Calculated properties

formula; symmetry; system; method; result; experiment
tetragonal Dy1 Ge2 Ru2; No. 139; -; DFT (r2SCAN); "ρ_calc 9.65 g/cm³; energy relative to the most stable decomposition products -82 meV/atom; total DOS at the Fermi energy 0.43 per eV per atom"; -
zinc-blende CoO; F-43m; -; r2SCAN+U+rVV10; ρ_calc 5.30 g/cm³; CoO (cubic, Fm-3m): density = 6.45 g/cm³ (298 K)
trigonal Ag1 Ga1 P2 S6; No. 163; -; r2SCAN+rVV10; "ρ_calc 3.50 g/cm³; energy relative to the most stable decomposition products 19 meV/atom; crystal binding energy relative to isolated atoms 3.57 eV/atom"; -
orthorhombic Cs1 O5 Sc3; No. 47; nonmagnetic calculation; r2SCAN+rVV10; "ρ_calc 4.41 g/cm³; crystal binding energy relative to isolated atoms 6.54 eV/atom"; -
Sr3PdO4; Pmmm; -; DFT (r2SCAN); "ρ_calc 5.73 g/cm³; energy relative to the most stable decomposition products 14 meV/atom; crystal binding energy relative to isolated atoms 5.05 eV/atom"; -
tetragonal Ba2 Hf2 O7 Pb1; No. 129; -; DFT (r2SCAN); "ρ_calc 8.50 g/cm³; energy relative to the most stable decomposition products 89 meV/atom; crystal binding energy relative to isolated atoms 6.46 eV/atom"; -
zincblende BeS; No. 216; -; r2SCAN+rVV10; "ρ_calc 2.38 g/cm³; crystal binding energy relative to isolated atoms 4.72 eV/atom"; density = 2.36 g/cm³ (ZnS type), cohesive energy = 200 kcal/mol (four-coordinate structure)
trigonal B8 Hg1 Pb1 Ti5; No. 156; -; DFT (r2SCAN); "ρ_calc 7.20 g/cm³; crystal binding energy relative to isolated atoms 5.91 eV/atom; total DOS at the Fermi energy 0.245 per eV per atom"; -
(C16H17ONSe)(C16H17O2N); P1; -; r2SCAN+D4; "ρ_calc 1.50 g/cm³; energy relative to the most stable decomposition products 188 meV/atom"; -
trigonal As2 Bi4 S3; No. 164; -; r2SCAN+rVV10; "ρ_calc 7.57 g/cm³; energy relative to the most stable decomposition products 60 meV/atom; crystal binding energy relative to isolated atoms 3.05 eV/atom"; -
AgSbO2(OH)2; C2/m; -; rev-vdW-DF2; "ρ_calc 5.12 g/cm³; energy relative to the most stable decomposition products 48 meV/atom"; -
NiGeO3; R-3; -; r2SCAN+U; "ρ_calc 6.18 g/cm³; energy relative to the most stable decomposition products 25 meV/atom"; -